First-principles data

Co(0001) (clean surface), reaction Hf(NMe2)4 → Hf(NMe2)3* + NMe2* (Hf(NMe2)4 = tetrakis(dimethylamido)hafnium) at a full inhibitor layer of aniline (bound by aniline → C6H6N* + ½ H2; 2.0 per nm²), less one molecule per cell,, 1.47 nm² supercell by optB88-vdW//r2SCAN+rVV10 (remark: not checked against measurements) → reaction energy (from the separated reactants to the adsorbed products) -1.84 eV
MoC (molybdenum monocarbide) (P-6m2), slip by 1/3[2-1-10] on (01-11) by LDA on r2SCAN geometries (remark: not checked against measurements) → unstable stacking fault energy (relaxed only along the normal) 3163 mJ/m²
amorphous Ta2O5 with 4.7 OH per nm², bis(ethylcyclopentadienyl)ruthenium adsorbed on a full inhibitor layer of aniline (bound by aniline + OH* → C6H6N* + H2O; 3.9 per nm²), less one molecule per cell,, 1.27 nm² cell by rev-vdW-DF2//r2SCAN+rVV10 (remark: not checked against measurements; crowded by its periodic images; one patch of a glass that a learned potential made; the slab has a lower form) → molecular adsorption energy (negative if bound) -0.66 eV
Al-terminated Al<sub>3</sub>Ti(110) slab with one Cl atom substituted for Al in its uppermost atomic plane, Cl does not stay on-site when relaxed by BEEF-vdW on rescaled rev-vdW-DF2 geometries (remark: the same calculation in rev-vdW-DF2 missed its lab check on pure metals) → substitution energy (Cl taken from gaseous HCl minus ½ H2, Al returned to solid Al) -0.41 eV, segregation energy (from the like site 5.4 Å deep, negative if this site is favored) -2.91 eV
Ge (germanium), cobalt on a lattice site, lowest-energy structure taken separately for each charge by hybrid DFT (HSE06) → isotropic principal value of the elastic dipole (positive if it expands the crystal) (charge -2, Fermi level at the valence band top) 0.5 eV
TiSi<sub>2</sub> (titanium disilicide) (Fddd), free-standing 1.07 nm thick (001) film, axes chosen so that a < b < c, 5-atomic-layer slab, ordered fluorine overlayer on the upper surface, coverage 5.1 atoms nm⁻², 300 K, current in the [100] direction by RPBE on rescaled r2SCAN geometries (remark: not checked against measurements; for the clean film: functionals differ widely on its moments) → ratio to the clean film's ballistic conductance (along the same crystal direction) 0.836
vacancy of O at the head-to-tail 90° domain wall on (011) in polar orthorhombic (Pca21) HfO2, a twin that exchanges b and c, by the operation (a,c,b), charge 0, defect at (0.25, 0.75, 0.75) of the non-polar parent's cell, 3-fold O site, one defect per 74 Å² of wall by PBEsol on r2SCAN+rVV10 geometries (remark: not checked against measurements; the wall slides freely from some places) → binding energy to the wall (positive if they attract) 0.250 eV
Si (elemental silicon), nickel on a lattice site, charge +1, spin 1/2, about C3v symmetry, nucleus: Si with 4 Si at 2.36 Å, 7.64 Å from the atom with the most spin, mean of 3 alike by PBEsol on HSE06 geometries (remark: sensitive to the k-mesh; the isotropic part lacks core polarization) → isotropic ²⁹Si hyperfine coupling a -3.83 MHz, axial ²⁹Si hyperfine coupling b (A∥ = a + 2b) -1.35 MHz
clean TiN (100) facet, full inhibitor layer of 1-octanethiol (bound by OctSH → C8H17S* + ½ H2), 1.78 nm² surface unit cell, packing density 5.6 molecules/nm² by r2SCAN+rVV10 (remark: the layer may not be full) → mean length of the S-Ti bonds to the surface 2.61 Å, mean Bader charge of a molecule's largest adsorbed fragment -0.52 e, change in the cell's dipole moment from the uninhibited surface (positive if its positive end points outward) -0.89 e Å
reaction Ru(cymene)(chd)(g) + CH3OH(g) + 33/2 O2(g) → Ru(s) + 17 CO2(g) + 13 H2(g), chd: 1,3-cyclohexadiene, cymene: p-cymene by RPBE//rev-vdW-DF2 (remark: this method missed its lab check, putting depositions too far uphill) → electronic reaction energy -63.21 eV, reaction free energy with each gas at 1 bar (200 °C) -71.45 eV, reaction free energy with each gas at 1 bar (300 °C) -72.75 eV, reaction free energy with each gas at 1 bar (400 °C) -74.10 eV
supported W cluster of 2 atoms on α-SiO<sub>2</sub>(101) (cristobalite) with 4.9 single SiOH/nm², putative global minimum, unreacted with the surface by r2SCAN+rVV10 (remark: this method missed its lab check; rests on an intact structure that is metastable against reacting with the surface) → binding energy per atom against isolated adatoms (positive if bound) 2.30 eV, energy to detach one atom as an isolated adatom 4.60 eV, energy per atom relative to the bulk metal 5.81 eV, binding energy per atom against free atoms (positive if bound) 2.54 eV
cubic boron nitride, vacancy on N's site, defects of charge +1, ignoring scattering from mobile carriers by PBEsol (partly with r2SCAN force constants) + T-matrix and Boltzmann transport (remark: the same calculation in r2SCAN missed its lab check on dopants that give free carriers; the defect's scattering is probably a little low; from a small supercell, whose images affect the defect strongly; a lower structure may have been missed; this charge state may not be the stable one) → threshold defect concentration (lowering the lattice thermal conductivity at 300 K by 10%) 6e+18 cm⁻³, threshold defect concentration (lowering the lattice thermal conductivity at 300 K by 50%) 9e+19 cm⁻³
Si<sub>2</sub>H<sub>6</sub>/MgO(100), clean surface, adsorbed without dissociation, 0.71/nm² by r2SCAN+rVV10 (remark: not checked against measurements) → adsorption energy (negative if bound) -0.52 eV
peroxide O-O bond arising from self-trapping of holes (net charge +2) in amorphous In-Ga-Zn-O with [In]:[Ga]:[Zn] = 1:3:6, localized within a few Å of a VBM O site, initial d(O–Zn) = 1.96, 1.96, 2.02, 2.04 Å by hybrid DFT (HSE06) (remark: a learned potential made the glass; not checked against measurements, and a related check on crystals missed; a single hole may be bound too weakly; one site in one model; a lower form of another sort isn't counted) → effective correlation energy U -0.96 eV
gas-phase reaction Ru(CO)4(PF3) → Ru(CO)3(PF3) + CO by a collision-limit estimate on ωB97M-V//PBE0-D3(BJ) (remark: not checked against measurements) → log10 of an upper bound on the high-pressure rate constant in s⁻¹ (200 °C) 2.7, log10 of an upper bound on the high-pressure rate constant in s⁻¹ (300 °C) 5.3, log10 of an upper bound on the high-pressure rate constant in s⁻¹ (400 °C) 7.2
anatase titanium(IV) oxide, chlorine interstitial by hybrid DFT (HSE06) (remark: this charge state isn't settled) → distance from the Cl atom to its nearest neighbour, O (charge +5) 1.51 Å, distance from the Cl atom to its nearest neighbour, O (charge +3) 1.62 Å, distance from the Cl atom to its nearest neighbour, O (charge +1) 1.71 Å, distance from the Cl atom to its nearest neighbour, Ti (charge -1) 2.34 Å
amorphous Al2O3 on SnO(001), mean line of the regular O atoms inside the amorphous Al2O3 in a stack by PBEsol ΔSCF on HSE06+D3(BJ) geometries (remark: one small model of the interface; includes this model's interface dipole) → core-level O 1s binding-energy shift (relative to the mean line inside the SnO) 1.36 eV
gaseous IrOBr2⁺, singlet, cation of: dibromooxoiridium by ωB97X-D3(BJ) → Hirshfeld charge on the Ir atom 0.58 e, Hirshfeld charge on the O atom 0.01 e, Hirshfeld charge on each Br atom 0.21 e
RbAgF<sub>3</sub> (I4/mcm), cell and coordinates from the r²SCAN meta-GGA by DFT (PBEsol) → ballistic conductance per area (across the (001) plane) 0.273 ×10¹⁵ S/m², ballistic conductance per area (across the (100) plane) 0.197 ×10¹⁵ S/m², ballistic conductance per area (across the (110) plane) 0.181 ×10¹⁵ S/m², ballistic conductance per area (across the (101) plane) 0.235 ×10¹⁵ S/m², ballistic conductance per area (across the (111) plane) 0.221 ×10¹⁵ S/m²
the reaction Pt(CH2CHCH2)(CH2CHCH)* → Pt(CH2CHCH2)* + CH2CHCH* on Si-terminated PtSi(011) (axes b < a < c) by optB88-vdW//rev-vdW-DF2 (remark: this method puts whole depositions too far uphill) → reaction energy (each species adsorbed separately) -0.20 eV
4H-carborundum (P6<sub>3</sub>mc), nitrogen interstitial, spin magnetic moments of 1 and 0 μB in charge states 0 and -1, respectively, metastable in charge state -1 by DFT (r2SCAN) (remark: from an extrapolated curve; such barriers missed their lab check, and real ones can be far lower) → classical capture barrier from the configuration-coordinate curves (hole capture at charge -1) 0.45 eV
MeOH adsorbed on a free monolayer of MoS2, with one top S in 16 missing, adsorbed without dissociation, 0.72/nm² by ωB97M-V//r2SCAN+rVV10 (remark: not checked against measurements) → adsorption energy (negative if bound) -0.33 eV
amorphous InGaZnO<sub>4</sub>, O atom (bonded to 2 Ga and 1 Zn; 3.84 Å from the defect) at interstitial H (charge -1; as a hydroxyl; nearest metals Zn at 2.3 Å, Zn at 2.5 Å, Zn at 2.6 Å, In at 2.7 Å and Ga at 3.3 Å) by LAK on r2SCAN geometries (remark: such values missed their lab check; a learned potential made the glass; it may ionize in a larger cell; metals trap two of the electrons, and in HSE06 such forms are almost never as stable as charge +1) → quadrupole coupling C_Q of ¹⁷O 5.26 MHz
RuO(OH) on the Al-terminated (100) surface of RuAl by RPBE//rev-vdW-DF2 (remark: the same calculation in rev-vdW-DF2 missed its lab check) → formation energy (against Ru(s), H2O(g) and H2(g)) -0.32 eV